r2SCAN+rVV10 gives monoclinic P21/c HfO2 with Zr replacing 75% of the cations, the Zr filling neighbouring cation planes one after another, normal to the polar phase's c axis (unstrained Zr24Hf8O64 supercell) an average Bader charge per Zr atom of 2.68 e, an average Bader charge per Hf atom of 2.72 e and an average Bader charge per O atom of -1.35 e.

CCSD(T)//ωB97X-D3(BJ) gives the gas-phase ion-pair dissociation e⁻ + CCl2BrI → CCl2Br⁺ + I⁻ + e⁻ (remark: not checked against measurements) a 0 K thermochemical threshold energy of 6.68 eV.

DFT-r2SCAN gives an In atom (with a share of the trapped electrons; neighbours O at 2.17, 2.20 and 2.31 Å; nearest metal In at 3.01 Å; 1.66 Å from the defect) at an O vacancy (charge 0; the missing O was bonded to 3 In; nearest metals In at 1.7 Å, In at 2.1 Å, In at 2.4 Å, Ga at 2.9 Å and Ga at 3.5 Å) in amorphous InGaZnO4 cooled from the melt at 3 K/ps (remark: such values missed their lab check, which had only other elements; a learned potential made the glass) a ¹¹⁵In quadrupole coupling C_Q (eQV_zz/h) of -410 MHz and an asymmetry parameter η of the electric field gradient tensor of 0.38.

rev-vdW-DF2//r2SCAN+rVV10 gives the reaction RuO4 → RuO3* + O* at a full inhibitor layer of trichloro(propyl)silane (bound by Si(nPr)Cl3 → SiC3H7Cl* + 2 Cl*; 1.3 per nm²) on bare Ru(0001) (1.57 nm² cell) (remark: not checked against measurements; other bonds change too) an adsorbed-product state energy with respect to the isolated reactants of -5.16 eV.

LAK predicts that interstitial-type B defect in an electrode/dielectric/electrode stack of Ru(0001) and amorphous HfO2 (d = 1.5 Å from the electrode's outermost plane, interface 1, 10.5×10¹³ cm^-2) (remark: one site in one model; only its sign was checked against measurements) has an electron barrier shift (positive for an increase in effective work function) of -0.16 eV.

transition-state theory on r2SCAN+rVV10 gives MoO2Cl2 adsorbed on a full inhibitor layer of acetic acid (bound by AcOH → C2H3O* + O* + ½ H2; 3.9 per nm²) on bare Mo(110) slab (1.54 nm² supercell, gas pressure 10 Pa) (remark: not checked against measurements; with estimated vibrations) a log10 of the equilibrium fractional coverage of the molecular (non-dissociated) precursor state at 400 °C, ignoring its reactions of 0.0.

G0W0@r2SCAN + r2SCAN relaxation energies gives Ir on Al's site in InAl7N8 (space group Cm) (an ordered alloy, on the 4b site with 4 N neighbours at a mean 1.90 Å) (remark: spin-orbit coupling matters here, and is left out; less sure for a partly filled d or f shell; the host's gap may be too narrow; not converged with the cell's size; not checked against measurements) a (+1/+2) double donor level above the valence band of 1.47 eV.

B2GP-PLYP-D3(BJ)//ωB97X-D3(BJ) predicts that the gas-phase dissociative ionization e⁻ + MoCpBr → MoBr + Cp⁺ + 2 e⁻ (remark: not checked against measurements) has a 0 K thermochemical threshold energy of 12.26 eV.

transition-state theory on rev-vdW-DF2//r2SCAN+rVV10 gives the reaction O-H* + AlMe2(OiPr) → O-AlMe2* + iPrOH (AlMe2(OiPr) = isopropoxodimethylaluminium) on amorphous HfO2 with 6.7 OH per nm² (1.19 nm² cell, gas at 10 Pa) (remark: this method missed its lab check on sticking probabilities; includes a rearrangement of the surface; one patch of a glass that a learned potential made) a log10 of the net turnover frequency in s⁻¹ at 150 °C, neglecting competing reactions of 4.4, a log10 of the net turnover frequency in s⁻¹ at 250 °C, neglecting competing reactions of 4.3, a log10 of the net turnover frequency in s⁻¹ at 350 °C, neglecting competing reactions of 4.3 and a log10 of the net turnover frequency in s⁻¹ at 450 °C, neglecting competing reactions of 4.3.

DFT-PBEsol predicts that substitutional oxygen on the arsenic site in zinc-blende aluminum arsenide (space group F-43m) (q = +1, O displaced from the lattice site after relaxation) has a d(O–Al) for the 3 closest Al neighboring O or its starting site of 1.93 Å, an O–Al stretching force constant for the 3 nearest Al atoms among the neighbors of O and of its initial site of 3.6 eV/Å², a 4th shortest O···Al contact distance among Al atoms adjacent to O or to its initial position of 3.63 Å and a longitudinal spring constant between oxygen and its 4th nearest aluminum atom among the neighbors of its relaxed and initial positions of -0.4 eV/Å².

HSE06 on r2SCAN geometries predicts that an O atom (bonded to 2 Ga and 1 Zn at 1.83 to 1.93 Å) in amorphous In-Ga-Zn oxide (In:Ga:Zn = 2:1:1) (defect-free, quenched sample 6) (remark: such values missed their lab check; a learned potential made the glass) has a ¹⁷O quadrupole coupling constant (C_Q) of 6.70 MHz.

DD-PBE0 on r2SCAN geometries gives Sc interstitial in a-Al2O3 (lowest-energy site per supercell, averaged over supercells) (remark: not checked against measurements; a learned potential made the glass; charge or spin leaves the guest in some cells; an electronic state is unsure) a (0/+1) donor level above the valence band of 6.49 eV.

DFT-HSE06 predicts that Zr on Mo's site beside a vacancy of Te in free-standing monolayer 2H-MoTe2 (remark: the spin is unsure; may be a broken-symmetry spin state; such sites, shapes and spins missed their lab check) has an overall spin moment when the charge is 0 of 2 Bohr magnetons.

r2SCAN with HSE06 band edges gives substitutional carbon on the gallium site in wurtzite gallium nitride (space group P6_3mc) (remark: this method missed its lab check) a max. stable charge state q of 1 e and a lowest stable charge state of 0.00 e.

PBEsol on r2SCAN geometries gives the recoil ejection of O from the surface of α-cristobalite SiO2(101) with 4.9 single silanols per nm² (O atom 1.50 Å below the topmost atom, with 2 O-Si bonds to the surface, recoil along the outward surface normal, 1.63 nm² cell, 0 K) (remark: not checked against measurements) a frozen-geometry removal energy E_rem of neutral O of 9.72 eV.

r2SCAN+rVV10//rev-vdW-DF2 gives the SiH2Cl2* → SiHCl2* + H* step on the Si-terminated RhSi(011) slab (MnP prototype, axes b < a < c) (remark: not checked against measurements) a ΔE of reaction with adsorbates at infinite separation of -1.41 eV.

DFT-HSE06 predicts that F substitutional at the S site of freestanding single-layer 2H-MoS2 (remark: such sites, shapes and spins missed their lab check) has an overall spin moment when the charge is +1 of 0.0 Bohr magnetons, a nearest-neighbor F–Mo distance in charge state +1 of 2.19 Å, a Bader charge of F for the defect in charge state +1 of -0.72 e, an overall spin moment when the charge is 0 of 1 Bohr magnetons, a nearest-neighbor F–Mo distance in charge state 0 of 2.13 Å and a Bader charge of F for the defect in charge state 0 of -0.73 e.

HSE06 (relaxed in HSE06) gives an O vacancy in amorphous Ga-Zn oxide (Ga:Zn = 2:1) (168-atom sample no. 8) (remark: a learned potential made the glass; not checked against measurements; the highest saddle's energy is only estimated; corrected for the glass's own relaxation) a migration energy for long-range transport measured from the global-minimum site, charge state +2 of 1.51 eV.

HSE06 on r2SCAN geometries predicts that substitutional Sn on the Si site at a perfect 60° dislocation in Si (silicon) (space group Fd-3m) (Burgers vector 1/2⟨110⟩, line along ⟨110⟩, glide plane (111), core structure: glide set, with a 5/7 ring and its core atoms paired along the line, one defect per 15.4 Å of line) (remark: the same calculation in r2SCAN missed its lab check) has an E_b to the dislocation (q = 0, E_b > 0 attractive) of 0.81 eV.

r2SCAN+rVV10 gives one triplet O2 molecule in organosilicate glass (SiCOH) with CH3/Si = 2/3 (Si27C18O45H54 model) (diffusion bottleneck in a single cell, its center 1.75 Å from the closest atom of the guest-free glass, closest contact d(O–H) = 2.57 Å) (remark: not checked against measurements; the glass is a bond-switching model; the search can miss sites where the gas takes an electron or reacts; what the saddle joins is unconfirmed; the top is approximate, as no saddle converged) an activation energy of permeability (peak of the lowest-barrier path across the glass, gas-phase reference) of -0.06 eV, a diffusion barrier (highest point on the lowest-barrier path through the glass, relative to the lowest-energy site) of 0.23 eV and a ΔZPE (permeation barrier) of 0.02 eV.

r2SCAN molecular dynamics predicts that the recoil ejection of H from the surface of (10-10)-oriented beta-Si3N4 with 4.5 NH2 plus 4.5 NH per nm² of surface (PKA: outermost H with 1 H–N bond to the surface, E_PKA = 5.526 eV, direction: outward normal, cell: 1.32 nm², temperature: 0 K, one trajectory) has a site-projected magnetic moment of the H (atomic spheres) at 1.73 fs of 0.00 Bohr magnetons, a site-projected magnetic moment of the H (atomic spheres) at 4 fs of 0.00 Bohr magnetons, a site-projected magnetic moment of the H (atomic spheres) at 8.28 fs of 0.31 Bohr magnetons, a site-projected magnetic moment of the H (atomic spheres) at 15.24 fs of 0.37 Bohr magnetons, a site-projected magnetic moment of the H (atomic spheres) at 22.51 fs of 0.38 Bohr magnetons and a site-projected magnetic moment of the H (atomic spheres) at 29.81 fs of 0.38 Bohr magnetons.

ωB97M-V//r2SCAN+rVV10 gives the etch reaction AlF3(s) + 3 HBr(g) → AlBr3(g) + 3 HF(g) of periodic bulk crystal of AlF3 (space group R-3c) (remark: only r2SCAN+rVV10 has a lab check's verdict) an overall reaction energy, normalised to the number of atoms removed of 3.91 eV.

harmonic transition-state theory on rev-vdW-DF2 predicts that SiH3SiHSiH3(ads) → SiH3SiH(ads) + SiH3(ads) on IrSi(011) with Si termination, axes b < a < c (remark: this method missed its lab check on barriers; an adsorbate has partly split) has a lg(k_fwd/s⁻¹) at 200 °C of 7.6, a lg(k_fwd/s⁻¹) at 300 °C of 8.4 and a lg(k_fwd/s⁻¹) at 400 °C of 9.0.

LAK on r2SCAN geometries predicts that an O atom (bonded to 3 In and 1 Ga; 3.29 Å from the defect) at interstitial H (charge +1; as a hydroxyl; nearest metals In at 2.6 Å, In at 2.7 Å, In at 2.8 Å, Ga at 2.8 Å and In at 3.0 Å) in amorphous InGaZnO_x (In/Ga/Zn molar ratio 3/1/1) (remark: such values missed their lab check; a learned potential made the glass) has a ¹⁷O quadrupole coupling constant (C_Q) of 2.57 MHz.